Computed values

crystal & space group & case & method & result \\
\hline
Ge$_{3}$Si$_{2}$C & Cm & 12 GPa & r2SCAN & largest Ge–ligand distance in the first coordination shell 2.365 angstrom; relative volume change -9.013 % \\
Sn$_{3}$Ge$_{7}$Si$_{2}$ & Cm & (010)-plane biaxial strain: +1% & r2SCAN & largest Ge–ligand distance in the first coordination shell 2.678 angstrom; lattice strain Δd/d$_{0}$ of the (010) planes -0.460 % \\
ordered SrCaSi$_{0.5}$Ge$_{0.5}$ & Imma & (001)-plane biaxial strain: -3% & HSE06 & largest Ge–ligand distance in the first coordination shell 3.184 angstrom; lattice strain Δd/d$_{0}$ of the (001) planes 2.389 % \\
ordered Sn$_{0.5}$Ge$_{0.5}$S$_{0.5}$Se$_{0.5}$ & P2$_{1}$/m & (001)-plane biaxial strain: -1% & r2SCAN+rVV10 & largest Ge–ligand distance in the first coordination shell 2.577 angstrom; lattice strain Δd/d$_{0}$ of the (001) planes 0.510 % \\
TiSiGe & Amm2 & (010)-plane biaxial strain: +1.5% & r2SCAN & largest Ge–ligand distance in the first coordination shell 3.311 angstrom; lattice strain Δd/d$_{0}$ of the (010) planes -0.838 % \\
Al4ZrGeS10 & Amm2 & +0.5% biaxial strain in the (100) plane & r2SCAN & largest Ge–ligand distance in the first coordination shell 2.550 angstrom; lattice strain Δd/d$_{0}$ of the (100) planes -0.385 % \\
Ag2Sn2SiGeSe8 & C2 & -2% biaxial strain in the (010) plane & r2SCAN & largest Ge–ligand distance in the first coordination shell 2.375 angstrom; lattice strain Δd/d$_{0}$ of the (010) planes 2.863 % \\
ordered Cs$_{2}$Cd$_{0.5}$Zn$_{0.5}$Ge & C2/m & (001)-plane biaxial strain: -3% & r2SCAN & largest Ge–ligand distance in the first coordination shell 2.577 angstrom; lattice strain Δd/d$_{0}$ of the (001) planes 3.059 % \\
La$_{4}$Ir$_{3}$Ge & Pmm2 & - & r2SCAN & largest Ge–ligand distance in the first coordination shell 2.597 angstrom \\
Pd$_{8}$AuGe$_{2}$ & C2/m & (001)-plane biaxial strain: -1.5% & r2SCAN & largest Ge–ligand distance in the first coordination shell 2.692 angstrom; lattice strain Δd/d$_{0}$ of the (001) planes 1.876 % \\
ZrGe & Pnma & -0.75% biaxial strain in the (001) plane & r2SCAN & largest Ge–ligand distance in the first coordination shell 3.040 angstrom; lattice strain Δd/d$_{0}$ of the (001) planes 0.424 % \\
ZrNb$_{2}$Ti$_{3}$Ge$_{2}$Si & Amm2 & (010)-plane biaxial strain: +2.4% & r2SCAN & largest Ge–ligand distance in the first coordination shell 2.828 angstrom; lattice strain Δd/d$_{0}$ of the (010) planes -1.624 % \\
ordered ZrPtSn$_{0.25}$Ge$_{0.25}$Si$_{0.5}$ & Pm & [001] axis strained uniaxially by +1.2% & HSE06 & largest Ge–ligand distance in the first coordination shell 2.736 angstrom; average strain perpendicular to the loading direction -0.347 % \\
C54 titanium digermanide & Fddd & (010)-plane biaxial strain: +0.5% & r2SCAN & largest Ge–ligand distance in the first coordination shell 2.923 angstrom; lattice strain Δd/d$_{0}$ of the (010) planes -0.140 % \\
dicobalt germanide & Pnma & [010] axis strained uniaxially by +0.8% & PBEsol & largest Ge–ligand distance in the first coordination shell 2.622 angstrom; average strain perpendicular to the loading direction -0.245 % \\
ordered Co$_{2}$AlSi$_{1.5}$Ge$_{0.5}$ & Cm & 15 GPa & r2SCAN & largest Ge–ligand distance in the first coordination shell 2.744 angstrom; relative volume change -6.627 % \\